DFT results

Ag2Cu7 (C2/m), (100) surface, 15.6 Å film; HSE06 hybrid DFT; E$_{vac}$ − E$_F$ 4.25 eV
PtNiCu3 (Imm2), (110) surface, 6.3 Å film; AM05; E$_{vac}$ − E$_F$ 5.05 eV
BiCdSb (11$\bar{2}$0) surface (No. 156), thickness t = 6.4 Å; DFT (PBEsol); E$_{vac}$ − E$_F$ 4.03 eV
HfOsAs (P-62m), (10-10) surface, 11.3 Å film; r2SCAN meta-GGA; E$_{vac}$ − E$_F$ 3.93 eV
Ga$_2$Ag$_3$Sc$_2$ (100) surface (No. 65), thickness t = 10.3 Å; r²SCAN+D3(BJ)-ATM (remark: doubtful: the differences between the cells may be largely numerical noise or rounding); E$_{vac}$ − E$_F$ 3.85 eV
In$_2$Au$_6$Pd (010) surface (No. 12), thickness t = 4.1 Å; HSEsol (remark: doubtful: the cells may differ in a second way, such as a distortion that only some of them made, so their differences needn't come from the stated change); E$_{vac}$ − E$_F$ 4.51 eV
W$_6$Ta$_5$Hf (001) surface (No. 71), thickness t = 20.5 Å; r²SCAN+SOC; E$_{vac}$ − E$_F$ 4.91 eV
Cu$_2$Ti$_3$O (001) surface (No. 213), thickness t = 5.0 Å; HSE06 hybrid DFT; E$_{vac}$ − E$_F$ 3.82 eV